Relaxed structures from a DFT study of interstitial Zn at the Ga core of the 30° Shockley partial in GaSb (F-43m)

They can include metastable forms and reference structures, such as a clean host or a free molecule. Learned potentials proposed many of the starting structures, and made any amorphous part.

The defect in the dipole's cell (Ga288Sb288Zn, charge +1), relaxed in r2SCAN:
577
Lattice="23.1983 -21.2788 1.0439 21.9976 21.2788 -0.9209 0 0 17.3492" pbc="T T T"
Sb 13.518 10.174 -0.382
Ga 31.073 11.064 -0.302
Sb 18.603 6.635 -0.19
Sb 26.126 6.627 -0.157
Ga 21.11 7.513 -0.156
Ga 28.616 7.516 -0.217
Sb 21.085 10.167 -0.17
Sb 28.589 10.164 -0.221
Ga 16.042 11.047 -0.244
Ga 23.588 11.05 -0.165
Sb 16.072 13.713 -0.217
Ga 26.091 14.591 -0.16
Sb 23.705 3.085 -0.069
Ga 18.67 3.982 -0.115
Ga 26.192 3.976 -0.097
Sb 23.592 13.705 -0.129
Ga 18.594 14.593 -0.137
Sb 26.12 17.245 -0.081
Sb 18.66 17.253 -0.045
Ga 21.183 18.155 -0.021
Sb 21.347 -0.449 0.083
Ga 16.459 0.448 0.07
Ga 23.837 0.435 0.064
Sb 14.017 -0.485 0.163
Ga 14.037 -3.144 0.313
Ga 29.052 -3.104 0.273
Sb 31.699 -7.508 0.434
Sb 34.251 -3.883 0.44
Ga 11.609 -6.823 0.506
Ga 34.218 -6.577 0.542
Sb 11.627 -4.212 0.514
Sb 9.08 -7.583 0.647
Ga 6.608 -3.128 0.777
Ga 36.818 -3.105 0.914
Sb 6.648 -0.454 0.935
Ga 4.214 0.481 1.045
Sb 44.588 -0.457 1.189
Ga 34.875 0.708 1.152
Ga 42.113 0.452 1.257
Sb 4.565 3.119 1.298
Sb 37.181 -0.478 1.395
Ga 7.121 3.983 1.368
Sb 7.18 6.644 1.477
Ga 37.358 4.1 1.587
Sb 37.372 6.727 1.647
Ga 9.717 7.492 1.695
Sb 12.362 3.04 1.839
Sb 34.888 3.249 1.804
Ga 32.354 7.575 1.824
Sb 32.343 10.211 1.844
Ga 12.256 11.084 1.76
Sb 14.81 6.63 1.87
Sb 29.883 6.644 1.94
Sb 17.312 10.173 1.939
Sb 10.364 -0.673 2.011
Ga 14.865 3.971 1.963
Ga 29.934 3.992 1.974
Sb 22.37 6.627 2.021
Ga 17.326 7.513 1.963
Ga 24.867 7.51 2.01
Sb 24.839 10.162 1.999
Ga 27.335 11.043 1.956
Ga 19.825 11.05 1.996
Sb 19.842 13.709 2.032
Sb 27.33 13.692 1.988
Sb 32.69 -0.407 2.135
Sb 19.941 3.091 2.076
Sb 27.459 3.089 2.072
Ga 22.438 3.974 2.086
Ga 22.351 14.596 2.051
Sb 22.405 17.252 2.138
Ga 24.911 18.152 2.116
Sb 25.131 -0.456 2.232
Ga 20.096 0.443 2.248
Ga 27.617 0.439 2.198
Ga 22.775 -17.262 2.344
Sb 17.611 -0.45 2.297
Ga 12.735 0.436 2.277
Sb 20.268 -18.162 2.378
Sb 22.838 -14.607 2.427
Ga 25.351 -13.723 2.439
Ga 22.835 -6.638 2.443
Sb 22.772 -3.986 2.375
Ga 17.755 -3.102 2.401
Ga 25.273 -3.107 2.381
Ga 17.87 -13.687 2.487
Sb 25.374 -11.065 2.471
Sb 17.862 -11.044 2.52
Ga 20.362 -10.167 2.472
Ga 27.891 -10.187 2.519
Sb 20.334 -7.517 2.459
Sb 27.886 -7.524 2.493
Ga 15.317 -6.657 2.541
Sb 15.274 -4.007 2.49
Sb 30.369 -3.971 2.474
Ga 32.882 -3.048 2.529
Ga 30.404 -6.638 2.574
Ga 10.336 -3.26 2.621
Sb 32.942 -11.106 2.687
Ga 12.85 -10.21 2.663
Sb 12.836 -7.572 2.698
Sb 35.478 -7.512 2.748
Ga 7.823 -6.709 2.83
Sb 7.841 -4.069 2.89
Ga 38.012 -6.68 2.992
Ga 8.105 0.453 2.996
Sb 38.074 -4.016 3.083
Ga 40.614 -3.129 3.179
Sb 3.053 -0.46 3.219
Ga 0.584 0.458 3.285
Sb 40.875 -0.467 3.425
Ga 38.437 0.494 3.524
Sb 8.429 3.067 3.523
Sb 38.549 3.151 3.727
Ga 36.121 7.568 3.84
Ga 10.997 3.877 3.933
Sb 10.994 6.568 3.896
Ga 33.602 4.103 3.962
Sb 33.616 6.731 3.977
Ga 13.513 7.492 4.013
Sb 13.518 10.172 3.956
Ga 31.085 11.071 4.027
Sb 18.596 6.629 4.149
Ga 28.621 7.524 4.112
Sb 28.595 10.173 4.112
Ga 16.04 11.048 4.098
Sb 16.066 13.715 4.129
Sb 16.152 3.088 4.174
Sb 31.174 3.129 4.162
Ga 18.663 3.973 4.225
Ga 26.194 3.981 4.23
Sb 26.132 6.632 4.175
Ga 21.105 7.51 4.182
Sb 21.085 10.166 4.166
Ga 23.59 11.051 4.172
Sb 23.603 13.708 4.206
Ga 18.587 14.591 4.204
Ga 26.106 14.597 4.175
Ga 31.372 0.486 4.27
Sb 23.709 3.088 4.262
Sb 18.648 17.251 4.299
Sb 26.157 17.255 4.253
Ga 21.167 18.15 4.323
Sb 21.386 -0.453 4.404
Sb 28.894 -0.451 4.383
Ga 16.294 0.445 4.436
Ga 23.865 0.438 4.381
Sb 24.001 -18.161 4.505
Ga 26.524 -17.263 4.52
Ga 21.508 -3.104 4.533
Ga 19.052 -17.249 4.569
Sb 19.093 -14.596 4.642
Sb 26.597 -14.607 4.611
Ga 21.596 -13.713 4.605
Sb 21.607 -11.058 4.638
Ga 24.115 -10.178 4.636
Sb 24.097 -7.522 4.619
Ga 19.078 -6.643 4.629
Ga 26.609 -6.647 4.647
Sb 19.018 -3.992 4.567
Sb 26.554 -3.989 4.569
Ga 29.065 -3.105 4.608
Sb 13.795 -0.479 4.555
Ga 29.122 -13.732 4.679
Sb 29.156 -11.068 4.702
Ga 16.609 -10.178 4.701
Sb 16.584 -7.532 4.694
Ga 14.012 -3.125 4.654
Sb 14.119 -11.081 4.795
Ga 31.681 -10.192 4.829
Sb 31.692 -7.513 4.772
Sb 34.229 -3.905 4.773
Ga 11.547 -6.645 4.852
Ga 34.213 -6.596 4.882
Sb 11.524 -3.978 4.866
Sb 9.071 -7.565 4.982
Ga 6.669 -3.143 5.108
Ga 36.782 -3.132 5.243
Sb 6.912 -0.479 5.214
Ga 4.413 0.452 5.34
Sb 37.112 -0.47 5.627
Sb 44.524 -0.462 5.554
Ga 42.058 0.458 5.631
Sb 4.593 3.108 5.626
Ga 7.136 3.976 5.688
Sb 7.191 6.64 5.802
Ga 37.38 4.098 5.932
Sb 37.368 6.728 5.997
Ga 9.724 7.491 6.026
Ga 34.853 0.717 6.07
Sb 34.871 3.305 6.14
Ga 12.256 11.083 6.098
Sb 12.325 3.022 6.194
Sb 14.799 6.614 6.213
Ga 32.35 7.577 6.162
Sb 32.341 10.212 6.177
Ga 14.846 3.948 6.308
Ga 29.906 4.011 6.324
Sb 29.874 6.657 6.278
Ga 17.318 7.503 6.303
Ga 24.869 7.508 6.344
Sb 17.31 10.164 6.276
Sb 24.839 10.159 6.335
Ga 19.824 11.045 6.332
Ga 27.334 11.037 6.292
Sb 27.326 13.685 6.331
Sb 19.947 3.09 6.41
Sb 27.441 3.091 6.407
Ga 22.443 3.974 6.419
Sb 22.373 6.626 6.355
Sb 19.846 13.705 6.365
Ga 22.356 14.594 6.383
Ga 24.92 18.158 6.441
Sb 32.588 -0.459 6.517
Ga 20.119 0.442 6.546
Ga 27.59 0.44 6.522
Sb 22.414 17.252 6.467
Sb 17.642 -0.456 6.568
Sb 25.11 -0.458 6.565
Sb 20.259 -18.159 6.723
Ga 22.768 -17.259 6.687
Sb 22.768 -3.988 6.715
Ga 17.757 -3.107 6.725
Ga 25.268 -3.109 6.716
Sb 22.832 -14.605 6.767
Ga 17.869 -13.69 6.829
Ga 25.344 -13.718 6.779
Sb 25.37 -11.062 6.809
Ga 20.36 -10.169 6.813
Sb 20.33 -7.519 6.802
Sb 27.882 -7.527 6.833
Ga 22.832 -6.641 6.783
Sb 15.277 -4.012 6.809
Sb 30.36 -3.982 6.819
Ga 12.574 0.422 6.776
Sb 17.859 -11.046 6.863
Ga 27.888 -10.188 6.86
Ga 15.322 -6.662 6.865
Ga 30.4 -6.649 6.916
Ga 32.889 -3.109 6.894
Sb 32.943 -11.107 7.023
Ga 12.849 -10.216 6.962
Sb 12.839 -7.579 6.961
Sb 35.473 -7.515 7.09
Ga 10.308 -3.256 7.145
Ga 7.818 -6.722 7.177
Ga 38.001 -6.663 7.333
Sb 7.819 -4.085 7.264
Sb 38.047 -3.992 7.434
Ga 40.592 -3.123 7.516
Sb 3.101 -0.452 7.484
Ga 7.94 0.478 7.499
Ga 0.626 0.458 7.57
Sb 10.293 -0.667 7.759
Sb 40.758 -0.454 7.769
Ga 38.28 0.498 7.902
Sb 8.393 3.088 7.878
Sb 38.525 3.149 8.087
Sb 10.985 6.575 8.237
Ga 36.109 7.589 8.188
Ga 10.977 3.888 8.282
Ga 33.578 4.102 8.338
Sb 33.607 6.734 8.318
Sb 13.519 10.172 8.293
Ga 13.508 7.494 8.352
Ga 16.04 11.05 8.432
Ga 31.076 11.06 8.362
Sb 16.172 3.084 8.509
Sb 31.146 3.135 8.495
Sb 18.605 6.633 8.484
Sb 26.125 6.627 8.514
Ga 21.111 7.511 8.518
Ga 28.613 7.52 8.457
Sb 21.086 10.165 8.503
Sb 28.588 10.166 8.452
Ga 23.59 11.047 8.508
Sb 16.069 13.719 8.459
Sb 23.595 13.702 8.544
Ga 18.592 14.594 8.534
Ga 26.093 14.588 8.513
Ga 31.274 0.494 8.622
Sb 23.701 3.085 8.602
Ga 18.672 3.98 8.558
Ga 26.187 3.976 8.574
Sb 26.124 17.242 8.592
Sb 18.657 17.255 8.623
Sb 21.346 -0.451 8.747
Sb 28.829 -0.462 8.71
Ga 16.461 0.448 8.743
Ga 23.836 0.433 8.719
Ga 21.179 18.155 8.65
Sb 24.011 -18.161 8.835
Ga 26.534 -17.265 8.846
Sb 14.019 -0.485 8.837
Ga 19.038 -17.257 8.912
Sb 26.601 -14.61 8.939
Ga 21.589 -13.719 8.946
Sb 19.005 -3.986 8.906
Sb 26.541 -3.996 8.905
Ga 21.498 -3.101 8.871
Ga 29.048 -3.112 8.948
Sb 19.084 -14.603 8.985
Ga 29.128 -13.743 9.011
Sb 21.604 -11.064 8.976
Sb 29.156 -11.076 9.038
Ga 16.598 -10.175 9.041
Ga 24.111 -10.184 8.976
Sb 16.57 -7.527 9.035
Sb 24.093 -7.528 8.957
Ga 26.603 -6.653 8.985
Ga 19.065 -6.639 8.969
Ga 14.038 -3.145 8.988
Sb 14.097 -11.047 9.136
Sb 31.689 -7.518 9.114
Sb 34.231 -3.912 9.138
Ga 31.681 -10.197 9.167
Ga 11.61 -6.824 9.18
Ga 34.21 -6.601 9.226
Sb 11.628 -4.213 9.189
Sb 9.081 -7.586 9.316
Ga 6.61 -3.129 9.45
Ga 36.774 -3.073 9.605
Sb 6.654 -0.455 9.607
Ga 4.222 0.481 9.716
Sb 44.567 -0.455 9.853
Ga 42.083 0.453 9.922
Sb 4.568 3.12 9.972
Ga 7.124 3.983 10.043
Sb 36.977 -0.416 10.057
Sb 7.181 6.644 10.152
Ga 37.329 4.08 10.289
Sb 37.359 6.713 10.333
Ga 9.718 7.491 10.37
Ga 12.257 11.079 10.437
Sb 12.363 3.039 10.513
Sb 34.828 3.277 10.486
Sb 14.812 6.629 10.545
Ga 32.344 7.588 10.501
Sb 32.338 10.221 10.515
Ga 14.867 3.97 10.637
Sb 29.873 6.656 10.619
Ga 17.327 7.511 10.637
Sb 17.313 10.171 10.61
Ga 27.336 11.042 10.632
Sb 10.367 -0.674 10.686
Sb 27.443 3.092 10.749
Ga 29.912 4.008 10.684
Sb 22.371 6.625 10.695
Ga 24.868 7.508 10.685
Sb 24.84 10.16 10.673
Ga 19.827 11.049 10.668
Sb 19.845 13.707 10.701
Sb 27.331 13.691 10.663
Ga 22.353 14.595 10.722
Sb 32.484 -0.463 10.787
Sb 19.943 3.09 10.751
Ga 22.44 3.972 10.762
Sb 22.407 17.251 10.807
Ga 24.913 18.151 10.786
Sb 25.099 -0.46 10.898
Ga 20.101 0.442 10.92
Ga 27.572 0.44 10.866
Ga 22.771 -17.264 11.019
Sb 22.765 -3.991 11.049
Sb 17.615 -0.45 10.97
Ga 12.738 0.436 10.952
Sb 20.263 -18.165 11.055
Sb 22.833 -14.61 11.102
Ga 25.347 -13.728 11.114
Sb 25.368 -11.071 11.146
Ga 20.356 -10.173 11.148
Sb 20.329 -7.522 11.133
Ga 22.83 -6.643 11.118
Ga 17.756 -3.102 11.076
Ga 25.264 -3.111 11.055
Ga 34.788 0.718 11.052
Ga 17.857 -13.696 11.169
Sb 17.855 -11.051 11.196
Ga 27.884 -10.196 11.195
Sb 27.873 -7.536 11.17
Ga 15.317 -6.657 11.216
Sb 15.275 -4.006 11.165
Sb 30.336 -3.993 11.158
Ga 32.845 -3.087 11.221
Ga 12.849 -10.21 11.342
Ga 30.389 -6.657 11.256
Ga 10.337 -3.261 11.295
Sb 32.942 -11.107 11.363
Sb 12.835 -7.572 11.374
Sb 35.481 -7.519 11.426
Ga 7.824 -6.71 11.5
Sb 7.842 -4.07 11.563
Ga 38.008 -6.662 11.663
Ga 8.107 0.452 11.671
Sb 38.066 -3.994 11.756
Ga 40.615 -3.13 11.848
Sb 3.057 -0.461 11.883
Ga 0.59 0.458 11.94
Sb 40.857 -0.47 12.085
Ga 38.39 0.424 12.201
Sb 8.431 3.066 12.198
Sb 38.536 3.105 12.405
Ga 36.114 7.569 12.525
Ga 10.998 3.877 12.608
Sb 10.995 6.567 12.571
Sb 13.52 10.17 12.632
Ga 33.591 4.164 12.657
Sb 33.594 6.778 12.667
Ga 13.514 7.491 12.689
Ga 31.08 11.08 12.7
Sb 16.153 3.088 12.849
Sb 31.176 3.118 12.836
Sb 18.598 6.628 12.823
Ga 28.619 7.527 12.798
Sb 21.086 10.166 12.84
Sb 28.593 10.175 12.791
Ga 16.041 11.048 12.767
Ga 23.591 11.051 12.846
Sb 16.07 13.715 12.793
Ga 26.106 14.598 12.85
Ga 31.235 0.455 12.926
Sb 23.708 3.088 12.941
Ga 18.665 3.972 12.9
Ga 26.193 3.98 12.916
Sb 26.13 6.631 12.853
Ga 21.107 7.51 12.857
Sb 23.603 13.708 12.88
Ga 18.592 14.587 12.874
Sb 26.156 17.255 12.927
Sb 18.655 17.245 12.964
Ga 21.171 18.149 12.99
Sb 21.383 -0.453 13.082
Sb 28.788 -0.463 13.068
Ga 16.298 0.445 13.111
Ga 23.86 0.438 13.062
Sb 24.002 -18.161 13.177
Ga 19.03 -17.261 13.241
Ga 26.524 -17.263 13.193
Sb 19.017 -3.993 13.242
Sb 26.535 -4 13.246
Ga 21.507 -3.104 13.21
Sb 13.798 -0.478 13.23
Sb 19.084 -14.606 13.318
Sb 26.597 -14.608 13.285
Ga 21.588 -13.72 13.28
Sb 21.6 -11.065 13.313
Ga 24.108 -10.185 13.312
Sb 24.088 -7.53 13.295
Ga 26.598 -6.656 13.324
Ga 19.077 -6.644 13.305
Ga 14.013 -3.123 13.329
Ga 29.038 -3.11 13.29
Ga 29.122 -13.732 13.354
Sb 29.156 -11.068 13.377
Ga 16.608 -10.177 13.378
Sb 16.584 -7.531 13.37
Sb 31.693 -7.513 13.449
Sb 34.24 -3.901 13.449
Sb 14.12 -11.08 13.473
Ga 31.682 -10.192 13.505
Ga 11.546 -6.643 13.527
Sb 11.524 -3.976 13.541
Ga 34.215 -6.591 13.553
Ga 34.845 0.726 13.552
Sb 9.069 -7.559 13.656
Ga 6.668 -3.145 13.781
Ga 36.796 -3.094 13.928
Sb 6.91 -0.48 13.887
Ga 4.409 0.452 14.012
Sb 44.543 -0.463 14.207
Ga 42.086 0.459 14.269
Sb 4.592 3.108 14.3
Sb 37.114 -0.452 14.402
Ga 7.135 3.976 14.362
Sb 7.192 6.64 14.477
Ga 37.366 4.068 14.601
Sb 37.364 6.704 14.671
Ga 9.725 7.492 14.701
Sb 34.869 3.245 14.784
Ga 32.331 7.61 14.845
Ga 12.257 11.087 14.772
Sb 12.324 3.022 14.869
Sb 14.799 6.614 14.888
Sb 17.31 10.165 14.947
Sb 32.334 10.236 14.856
Ga 14.846 3.948 14.983
Ga 29.929 3.992 15.011
Sb 22.373 6.627 15.032
Sb 29.874 6.646 14.957
Ga 17.318 7.503 14.976
Ga 24.87 7.508 15.022
Sb 24.838 10.16 15.011
Ga 19.824 11.046 15.007
Ga 27.333 11.04 14.971
Sb 19.846 13.705 15.04
Sb 27.324 13.687 15.008
Sb 32.61 -0.435 15.065
Sb 19.947 3.091 15.087
Sb 27.45 3.093 15.09
Ga 22.443 3.974 15.099
Ga 22.355 14.596 15.057
Sb 22.412 17.253 15.14
Ga 24.918 18.159 15.115
Sb 17.644 -0.455 15.245
Ga 20.121 0.443 15.226
Ga 27.562 0.442 15.229
Sb 25.091 -0.46 15.257
Sb 20.258 -18.159 15.39
Ga 22.765 -17.258 15.357
Sb 22.833 -14.605 15.44
Sb 22.764 -3.991 15.393
Ga 17.758 -3.106 15.401
Ga 25.263 -3.111 15.397
Ga 17.86 -13.698 15.503
Ga 25.345 -13.717 15.452
Sb 17.857 -11.052 15.537
Sb 25.371 -11.061 15.483
Ga 20.357 -10.173 15.488
Ga 27.889 -10.186 15.534
Sb 20.328 -7.522 15.477
Sb 27.883 -7.525 15.507
Ga 15.323 -6.659 15.54
Ga 22.829 -6.644 15.459
Sb 15.278 -4.01 15.484
Sb 30.361 -3.971 15.489
Ga 32.883 -3.069 15.543
Ga 12.573 0.422 15.45
Ga 12.849 -10.211 15.638
Sb 12.839 -7.574 15.636
Ga 30.401 -6.638 15.589
Sb 32.945 -11.106 15.698
Sb 35.479 -7.51 15.761
Ga 10.306 -3.255 15.82
Ga 7.817 -6.721 15.854
Sb 7.817 -4.084 15.941
Ga 38.012 -6.671 15.999
Sb 38.075 -4.006 16.09
Zn 34.802 0.77 16.106
Ga 40.617 -3.13 16.186
Sb 3.099 -0.451 16.157
Ga 0.624 0.459 16.24
Ga 7.934 0.477 16.174
Sb 10.29 -0.666 16.433
Sb 40.862 -0.469 16.422
Ga 38.412 0.455 16.601
Sb 8.391 3.087 16.553
Sb 38.537 3.124 16.75
Sb 10.985 6.575 16.912
Ga 36.111 7.595 16.853
Ga 10.976 3.888 16.957
Ga 33.623 4.124 17.027
Sb 33.608 6.751 16.974
Ga 13.507 7.495 17.026
Sb 16.17 3.084 17.184
Sb 31.199 3.098 17.163
Ga 31.346 0.432 17.301
Sb 28.861 -0.456 17.384
Sb 24.009 -18.16 17.507
Ga 26.532 -17.264 17.52
Ga 21.499 -3.1 17.549
Ga 19.036 -17.258 17.583
Sb 26.602 -14.608 17.613
Ga 21.592 -13.718 17.618
Sb 24.096 -7.527 17.632
Ga 19.067 -6.637 17.644
Sb 19.006 -3.985 17.582
Sb 26.548 -3.995 17.581
Sb 19.089 -14.604 17.655
Ga 29.13 -13.739 17.685
Sb 21.607 -11.063 17.65
Sb 29.16 -11.071 17.711
Ga 16.601 -10.171 17.714
Ga 24.113 -10.182 17.65
Sb 16.571 -7.524 17.709
Ga 26.606 -6.651 17.66
Sb 14.101 -11.042 17.807
Ga 31.684 -10.189 17.84
